DFT results

At the r2SCAN level, Ca1 S3 Sn2 (I4/mmm, tetragonal) shows a hole mass (harmonic mean over directions) of 0.087 m_e.